{"compound": "Li2PbSnS2Se2", "space_group": "P-421m", "method": "AM05", "remark": "doubtful: it includes the strain energy of another functional's geometry", "energy relative to the C2 order [meV/atom]": -6.908}
{"compound": "ScPd2Ga4", "space_group": "R-3m", "method": "AM05", "density of states within about 0.2 eV of the Fermi level [states/eV per atom]": 0.350}
{"compound": "Rb2MnF4", "space_group": "Fmmm, no. 69", "method": "PBEsol", "volume [Å³ per atom]": 17.6}
{"compound": "SnAu2H8", "space_group": "P-1, no. 2", "system": "-1.6% uniaxial strain along [100]", "method": "r2SCAN+D3(BJ)", "energy relative to the unstrained cell [meV/atom]": 0.386, "uniaxial stress, positive in tension [GPa]": -0.497}
{"compound": "Ag2TeCl6", "space_group": "R-3, no. 148", "system": "+1% biaxial strain in the (11-20) plane", "method": "HSE06+BSE", "binding energy of the lowest direct exciton [eV]": 0.883, "energy of the lowest bright exciton [eV]": 2.686, "refractive index at 589 nm with excitons": 2.369}
{"compound": "C30H20", "space_group": "P-1, no. 2", "system": "at 2 GPa", "method": "HSE06+D3", "remark": "doubtful", "electron effective mass [electron masses]": 2.51}
{"compound": "BiO2", "space_group": "C2/c, no. 15", "system": "+3% biaxial strain in the (100) plane", "method": "PBEsol", "hole mass (harmonic mean over directions) [m_e]": 1.844, "mean in-plane stress, positive in tension [GPa]": 4.846}
{"compound": "Rb3CoH6", "space_group": "Fm-3m", "method": "PBEsol+DMFT", "largest lasting moment of a d shell in the paramagnet [μB]": 0.000, "largest instantaneous moment of a d shell [μB]": 1.185}
{"compound": "Ag2CuSiSe4", "space_group": "I-42m, no. 121", "method": "optPBE-vdW", "formation energy [eV per atom]": -0.20}
{"compound": "ZrFeH", "space_group": "Pmma, no. 51", "method": "SOGGA", "computed band gap [eV]": 0.00}
{"compound": "Mo3VS8", "space_group": "P63/mmc, no. 194", "method": "r2SCAN+SOC", "density of states within about 0.4 eV of the Fermi level [states/eV per atom]": 0.324}
{"compound": "V2Sn3SSe9", "space_group": "P3m1", "method": "r2SCAN+rVV10", "magnetic moment [μB per atom]": 0.14}